Simulation summary

With r2SCAN, we obtain for beta-RbSiH3(100) (13.8 Å thick film) an ionization potential (IP) of 4.6 eV.

Calculations on K2HSBr(010) (P21/m) (9.6 Å thick film) with HSE12s yield an ionization potential (IP) of 5.6 eV.

With PET-MAD-S 1.6 (machine-learned potential), we obtain for CaCuO2(001) (Cmcm) (7.7 Å thick film) a surface energy γ of 1.1 J/m².

With r2SCAN, we obtain for Mg3SeTe2(010) (Cc) (6.7 Å thick film) a surface energy γ of 0.5 J/m².